Computed values

orthorhombic SrNbO3 was studied in DFT-PBEsol, where its energy of formation equals -2.9 eV per atom.
The (001) surface of ZrB12 (Fm-3m) (7.4 Å film) was studied in DFT (LDA) (remark: doubtful: it includes the strain energy of another functional's geometry), where its surface energy equals 4.1 J/m².
A neutral phosphorus-site vacancy in BaGeP2 (No. 122) (32-atom cell, from the pure elements) was studied in DFT-HSE06 (remark: doubtful: it includes the strain energy of another functional's geometry), where its defect formation energy equals 1.6 eV.
The (001) surface of NbMoSi (Pnma) (8.0 Å film) was studied in HSE12s, where its calculated band gap equals 0.0 eV.
Within DFT-HSE06, Sr2Cd2P3 (No. 12) is found to have a lattice constant a of 16.25 Å, a lattice constant b of 4.350 Å, a lattice constant c of 12.09 Å, a density of 4.769 g/cm³, a mean distance to the nearest neighbour of 2.696 Å and a β of the conventional cell of 126.5 °.
Within r2SCAN+SOC, RuPtO4 (No. 14) is found to have a density of states within about 0.4 eV of the Fermi level of 0.440 states/eV per atom.
Within DFT-PBEsol, a neutral molybdenum-site vacancy (site 1 of 2) in TaW3Mo2N6 (No. 8) (36-atom cell, from the pure elements) is found to have a defect formation energy of -1.6 eV.
HfTiMoCu (P4mm) was studied in DFT-PBEsol (remark: without LO-TO splitting), where its top optical phonon equals 277 cm⁻¹.
Within HISS, BaSrMg2Bi4 (No. 107) (remark: doubtful: the k-points may have missed a band edge, or a crossing of bands) is found to have a calculated widest gap near the Fermi level of 0.232 eV and a calculated gap between filled and empty levels of 0.232 eV.
Within r2SCAN+rVV10, an arsenic-for-indium substitution (site 1 of 2) in bixbyite In2O3 (1 in 16) (remark: doubtful: it includes the strain energy of another functional's geometry) is found to have a substitution energy of 3.0 eV.
Rb4AlInGa4 (Imm2) was studied in PET-OMat-S (machine-learned potential), where its volume equals 33 Å³ per atom.
Within DFT-HSE06, Ba6AgN (No. 148) is found to have a density of states within about 0.4 eV of the Fermi level of 0.890 states/eV per atom.
Within WC, a nickel-for-palladium substitution (site 1 of 2) in Pd4Al (No. 198) (6.25% Ni) is found to have a density of states within about 0.4 eV of the Fermi level of 0.740 states/eV per atom.
LaMnF5 (C2/c) was studied in DFT-HSE06 (remark: not the ground state), where its calculated widest gap near the Fermi level equals 4.995 eV, its calculated gap between filled and empty levels equals 4.995 eV and its largest spin moment on one atom equals 4.423 μB.
Within DFT-r2SCAN, InAl2Sb3 (Cc) is found to have a lattice constant a of 7.709 Å, a lattice constant b of 13.37 Å and a lattice constant c of 7.699 Å.
Within DFT-HSE06, Zn2In3(100) surface (No. 127) (7.2 Å film) (remark: doubtful: it includes the strain energy of another functional's geometry) is found to have a surface energy of 0.4 J/m².
Within DFT-HSE06, BaRa2Al3Si3H3 (No. 146) is found to have an energy of formation of -0.4 eV per atom.
Within HSE12s+SOC, a (110)-oriented slab of Ru4RhAl5 (about 9 Å thick ({310} on the underlying cubic axes), with Ga for the outermost Al) is found to have a work function of 4.2 eV.
Ba2VO4 (No. 139) was studied in r2SCAN+rVV10, where its largest spin moment on one atom equals 0.846 μB.
K5AuCl4 (No. 12) was studied in DFT-r2SCAN, where its calculated smallest direct gap equals 3.757 eV.
ScNbP(010) surface (No. 62) (3.5 Å film) was studied in PET-OMAD-S (machine-learned potential), where its surface energy equals 1.9 J/m².
Within rVV10, an ultrathin sheet of La2SeSTe4 (No. 38) (2 layers) (remark: doubtful) is found to have a cleavage energy of 0.5 J/m².
La4Pd2Ag5(100) surface (No. 10) (14.8 Å film) was studied in vdW-DF-cx (remark: doubtful: it includes the strain energy of another functional's geometry), where its surface energy equals 1.2 J/m².
MgBiS2Br(100) surface (No. 12) (18.9 Å film) was studied in HISS, where its calculated smallest direct gap equals 2.351 eV.